Simulation summary

We ran RPBE ΔSCF on r2SCAN+rVV10 geometries on an N atom (bonded to 2 C and Si, and to Ti of the surface; one of 2 alike) of intact adsorbed SiH(NMe2)3 on bare TiN(100) (coverage 0.86 per nm²) (remark: its lab check passed, but had no case like this; the hole is probably overscreened in this small cell) and found that its BE(N 1s) relative to the Fermi edge with single-line experimental calibration is 399.48 eV and its N 1s binding energy shift relative to the substrate peak is 2.26 eV.
We ran r2SCAN+rVV10 on wurtzite-structure Al0.75Sc0.25N with 6.25% cation-site occupancy by zirconium and 2.08% charge-compensating metal-site vacancies ((0001) film, biaxial strain ε = +1%, one Al32Sc12Zr3N48 quasirandom cell, no domain walls) (remark: not checked against measurements) and found that its stiffness tensor element c11 is 294 GPa, its stiffness tensor element c12 is 146 GPa, its stiffness tensor element c13 is 125 GPa, its stiffness tensor element c33 is 201 GPa and its stiffness tensor element c44 is 112 GPa.
When zinc blende GaN co-doped with 16.7% Ca and 8.33% Ta on the cation sites (fully relaxed Ga36Ca8Ta4N48 supercell, one special quasi-random structure) is calculated with PBEsol (remark: not checked against measurements), the lattice parameter a is 4.644 angstrom.
We ran r2SCAN+rVV10 on CF2 adsorbed on bare AlN(10-10) (coverage 1.08 per nm², intact) (remark: at best metastable, as a reacted form is lower in r2SCAN+rVV10) and found that its substrate deformation energy E_def,sub is 0.86 eV, its distortion energy of the adsorbate, E_dist,ads is 0.25 eV, its interaction energy between the deformed adsorbate and the deformed surface is -3.83 eV, its nonlocal vdW term of the adsorption energy is -0.19 eV, its change in zero-point energy upon adsorption is 0.09 eV and its ω_max of the adsorbate (harmonic) is 1060 1/cm.